Formula & Space group & Functional & Remark & ΔH$_f$ [eV atom⁻¹] \\
\hline
Zr$_2$CrTi$_2$Mn & No. 63 & HSE & doubtful: it relaxed to a cell whose proportions differ from the given one's by over 8% & 0.4 \\
SnGeSe$_3$ & No. 162 & HSE & doubtful: it includes the strain energy of another functional's geometry & -0.3 \\